ordered Hf0.5Zr0.5TiN(100) surface (Cmmm), 10.4 Å thin film by optB88-vdW -> density of states within about 0.2 eV of the Fermi energy 0.655 states/eV per atom
LiFeAs, (100) slab, film thickness ~8 Å by PBE -> density of states within about 0.2 eV of the Fermi energy 0.634 states/eV per atom, spin polarization P close to the Fermi level -25.50 %, largest local magnetic moment (spin contribution) 2.127 μ_B